crystal  space group  case  theory  remark  classical electron capture barrier at charge 0 from the configuration coordinate diagram [eV]
alpha-quartz SiO₂  P3₂21, trigonal  nearest-neighbor C_O–V_O pair, net magnetization 2 μB (q = 0), 1 μB (q = -1)  HSE06  the spin is unsure; from an extrapolated curve; such barriers missed their lab check, and real ones can be far lower  1.07